compound	space group	system	functional	remark	result
tetragonal ordered Sn0.25Si0.75	P-4m2, #115	at the lattice parameters of Si3Ge	GFN1-xTB (tight binding)	-	lowest zone-center optical phonon frequency (negative if imaginary) 27.40 1/cm
tetragonal Mn2FeNi9	P4/mmm, #123	-	MEAM (force field)	-	lowest zone-center optical phonon frequency (negative if imaginary) 101.0 1/cm
rhombohedral Bi2Te3	R-3m, #166	ε_biax = -1.2% in the (0001) plane	GFN1-xTB (tight binding)	-	lowest zone-center optical phonon frequency (negative if imaginary) 45.44 1/cm
trigonal ordered Ga0.5Al0.5P	P3m1, #156	under an applied pressure of 1 GPa	SevenNet-l3i5+D3(BJ) (machine-learned potential)	-	lowest zone-center optical phonon frequency (negative if imaginary) 94.74 1/cm
tetragonal CoNiCu2	P4mm, #99	-	PBEsol	-	lowest zone-center optical phonon frequency (negative if imaginary) 140.5 1/cm
half-Heusler HfNiSi	-	ε_biax = +3% in the (001) plane	PBEsol	-	lowest zone-center optical phonon frequency (negative if imaginary) 224.8 1/cm
rock-salt HfC	Fm-3m, #225	+2% [001] uniaxial strain	PBEsol	-	lowest zone-center optical phonon frequency (negative if imaginary) 400.8 1/cm
cubic Ni2AuBi	Fm-3m, #225	-	MACE-MPA-0 (machine-learned potential)	-	lowest zone-center optical phonon frequency (negative if imaginary) 88.07 1/cm
hexagonal ordered W0.5Mo0.5S2	P-6m2, #187	ε_biax = +1% in the (0001) plane	PBE+D3(BJ)	-	lowest zone-center optical phonon frequency (negative if imaginary) 31.89 1/cm; average ε_∞ 12.32; mean long-wavelength refractive index 3.510
rhombohedral Sn2HfZrO6	R3m, #160	-	SevenNet-0 (machine-learned potential)	-	lowest zone-center optical phonon frequency (negative if imaginary) 46.40 1/cm
trigonal TaHf2C2Si	P3m1, #156	-	PET-OMat-S (machine-learned potential)	-	lowest zone-center optical phonon frequency (negative if imaginary) 49.99 1/cm
BaO2	I4/mmm	on the lattice of SrO2	MACE-MPA-0 (machine-learned potential)	-	lowest zone-center optical phonon frequency (negative if imaginary) 223.3 1/cm
orthorhombic Ge9C	Imm2, #44	-	GFN1-xTB (tight binding)	-	lowest zone-center optical phonon frequency (negative if imaginary) -99.29 1/cm
ZrB2	P6/mmm	on the lattice of AlB2	revPBE	-	lowest zone-center optical phonon frequency (negative if imaginary) 564.5 1/cm
trigonal Mg3Zn3TeS2Se3	P31m, #157	-	PET-OMat-S (machine-learned potential)	-	lowest zone-center optical phonon frequency (negative if imaginary) 53.22 1/cm
rhombohedral B2NP	R3m, #160	-	PBEsol	-	lowest zone-center optical phonon frequency (negative if imaginary) 289.1 1/cm
Cs2Tl2BrCl5	I4mm	-	PBEsol	-	lowest zone-center optical phonon frequency (negative if imaginary) -29.15 1/cm
GeZrO4	Cmmm	-	PBEsol	-	lowest zone-center optical phonon frequency (negative if imaginary) 122.6 1/cm; average ε_∞ 4.936; mean long-wavelength refractive index 2.222
tetragonal BaNdV2O5	P4/mmm, #123	-	PET-OMat-S (machine-learned potential)	-	lowest zone-center optical phonon frequency (negative if imaginary) 82.90 1/cm
monoclinic ordered Zr0.5Ti0.5H2	C2/m, #12	-	MACE-MPA-0 (machine-learned potential)	doubtful	lowest zone-center optical phonon frequency (negative if imaginary) 122.8 1/cm
GeC	P-6m2	-	LDA	-	lowest zone-center optical phonon frequency (negative if imaginary) 38.31 1/cm
PtPdGa2	P4/mmm	-	PBE	-	lowest zone-center optical phonon frequency (negative if imaginary) 28.08 1/cm
monoclinic Li3V3S5Se	Cm, #8	-	PET-OMAD-S (machine-learned potential)	-	lowest zone-center optical phonon frequency (negative if imaginary) 115.8 1/cm
monoclinic MgHgAs2O7	C2, #5	-	MACE-MPA-0 (machine-learned potential)	doubtful: it relaxed to a cell whose proportions differ from the given one's by over 8%	lowest zone-center optical phonon frequency (negative if imaginary) -95.98 1/cm